DFT results

Sc2In3BN6 (space group Cm) by PET-OMat-S (machine-learned potential) => formation energy -0.44 eV/atom
sodium hydroxide (NaOH) (space group #160) by PBEsol => formation energy -1.31 eV/atom [experimental value: NaOH (Cmcm): formation enthalpy = -427 kJ/mol (298 K)]
MgFeClBr3, sheet by SevenNet-0 (machine-learned potential) => formation energy -1.15 eV/atom
HfZrSSe3 (space group #156) by r2SCAN (remark: doubtful: it includes the strain energy of another functional's geometry) => formation energy -1.61 eV/atom
AuBiS2 (space group #156) by r2SCAN (remark: doubtful: it includes the strain energy of another functional's geometry) => formation energy 0.02 eV/atom
HfZrO4 (space group Pc) by SevenNet-l3i5 (machine-learned potential) => formation energy -3.42 eV/atom
Ca2FeSi2O7 (space group P-421m) by PBE+U => formation energy -3.10 eV/atom
Lu4NiCd (space group F-43m) by PBEsol => formation energy -0.31 eV/atom